DFT (r2SCAN) run on In4NPAs2 in R3m, neutral As vacancy (site 1 of 2), 32-atom cell finished: average outward displacement of the defect's nearest neighbors = -0.159 Å, displacement d_max of the most displaced host atom = 0.287 Å
DFT (PBEsol) run on InAlN2 in P3m1, neutral Al vacancy, 36-atom cell finished: average outward displacement of the defect's nearest neighbors = 0.355 Å, displacement d_max of the most displaced host atom = 0.394 Å
DFT (r2SCAN) run on cubic perovskite strontium titanium trioxide, V_Ti× center, supercell size: 35 atoms finished: average outward displacement of the defect's nearest neighbors = 0.164 Å, displacement d_max of the most displaced host atom = 0.294 Å
PBE+D3(BJ) run on Hf4TiS10 in P-1, neutral S vacancy (site 2 of 5), 30-atom cell finished: average outward displacement of the defect's nearest neighbors = 0.292 Å, displacement d_max of the most displaced host atom = 0.347 Å
DFT (PBEsol) run on In₄Ga₃As₄Sb₃ in P1, no. 1, V_Ga× center (site 2 of 3), supercell size: 28 atoms finished: average outward displacement of the defect's nearest neighbors = -0.301 Å, displacement d_max of the most displaced host atom = 0.640 Å
DFT (PBEsol) run on SC16 aluminium arsenide, V_Al× center, supercell size: 32 atoms finished: average outward displacement of the defect's nearest neighbors = -0.060 Å, displacement d_max of the most displaced host atom = 0.390 Å
DFT (PBEsol) run on Sc2ZnSiO6 in P21/c, neutral Si-on-Zn antisite, 40-atom cell finished: average outward displacement of the defect's nearest neighbors = -0.242 Å, displacement d_max of the most displaced host atom = 0.289 Å
DFT (PBE) run on Ag₆AlSn intermetallic in Pmm2, no. 25, V_Ag× center (site 3 of 4), supercell size: 32 atoms finished: average outward displacement of the defect's nearest neighbors = -0.040 Å, displacement d_max of the most displaced host atom = 0.130 Å
DFT (PBEsol) run on Ti₃TaAl₈ intermetallic in Imm2, no. 44, V_Ti× center (site 2 of 3), supercell size: 24 atoms finished: average outward displacement of the defect's nearest neighbors = -0.026 Å, displacement d_max of the most displaced host atom = 0.075 Å
DFT (PBE) run on hafnium tantalum carbide (Hf₂TaC₃) in I4/mmm, no. 139, V_Ta× center, supercell size: 30 atoms finished: average outward displacement of the defect's nearest neighbors = 0.118 Å, displacement d_max of the most displaced host atom = 0.155 Å
DFT (PBEsol) run on indium gallium aluminum nitride (In₂Ga₃AlN₆) in Cm, no. 8, V_Ga× center (site 3 of 3), supercell size: 24 atoms finished: average outward displacement of the defect's nearest neighbors = 0.182 Å, displacement d_max of the most displaced host atom = 0.246 Å
DFT (PBEsol) run on SnGeO4 in Pmn21, neutral Sn-on-Ge antisite, 24-atom cell finished: average outward displacement of the defect's nearest neighbors = 0.108 Å, displacement d_max of the most displaced host atom = 0.137 Å
DFT (PBE) run on hafnium tin oxide (HfSnO₄) in Cmmm, no. 65, Hf_Sn× center, in-plane biaxial strain of +1.6%, (100)-oriented ({110} in the tetragonal setting), supercell size 24 atoms finished: average outward displacement of the defect's nearest neighbors = -0.005 Å, displacement d_max of the most displaced host atom = 0.010 Å
DFT (PBE) run on TiO2(B) in C2/m, neutral Ti vacancy (5-fold site), 36-atom cell finished: average outward displacement of the defect's nearest neighbors = 0.256 Å, displacement d_max of the most displaced host atom = 1.229 Å
DFT (PBEsol) run on hafnium zirconate in Pc, no. 7, V_Zr× center, supercell size: 24 atoms finished: average outward displacement of the defect's nearest neighbors = 0.223 Å, displacement d_max of the most displaced host atom = 0.860 Å
rev-vdW-DF2 run on palladium ditelluride in Pa3̄, no. 205, V_Pd× center, supercell size: 24 atoms finished: average outward displacement of the defect's nearest neighbors = -0.043 Å, displacement d_max of the most displaced host atom = 0.062 Å
DFT (PBE) run on K4Li2AsP in Amm2, neutral K vacancy (site 2 of 2), under -3% of biaxial strain in the (001) plane (on the ordered crystal's own axes), 32-atom cell finished: average outward displacement of the defect's nearest neighbors = -0.128 Å, displacement d_max of the most displaced host atom = 0.657 Å
DFT (PBE) run on RuCuAl₄ intermetallic in P4/mmm, no. 123, Cu_Al× center, supercell size: 24 atoms finished: average outward displacement of the defect's nearest neighbors = -0.084 Å, displacement d_max of the most displaced host atom = 0.254 Å
DFT (r2SCAN) run on Cd2HgTe3 in I-4m2, neutral Hg vacancy, 30-atom cell finished: average outward displacement of the defect's nearest neighbors = -0.251 Å, displacement d_max of the most displaced host atom = 0.253 Å
DFT (PBE) run on B₅N₂P₂As in Cm, no. 8, P_B× center (site 3 of 5), supercell size: 40 atoms finished: average outward displacement of the defect's nearest neighbors = 0.236 Å, displacement d_max of the most displaced host atom = 0.471 Å
PBE+D3(BJ) run on Ga₈Se₇S in P1, no. 1, V_Ga× center (site 7 of 8), supercell size: 32 atoms finished: average outward displacement of the defect's nearest neighbors = -0.282 Å, displacement d_max of the most displaced host atom = 1.236 Å
DFT (PBEsol) run on zinc telluride in I4̄m2, no. 119, V_Zn× center, (001)-oriented, in-plane biaxial strain of +1.6%, supercell size 32 atoms finished: average outward displacement of the defect's nearest neighbors = -0.176 Å, displacement d_max of the most displaced host atom = 0.179 Å
DFT (PBEsol) run on Ba5Ge3 in P4/ncc, neutral Ge vacancy (next to 1 Ge), 32-atom cell finished: average outward displacement of the defect's nearest neighbors = -0.075 Å, displacement d_max of the most displaced host atom = 0.273 Å
DFT (r2SCAN) run on LaRu2As2 in I4/mmm, neutral La vacancy, 25-atom cell finished: average outward displacement of the defect's nearest neighbors = 0.019 Å, displacement d_max of the most displaced host atom = 0.109 Å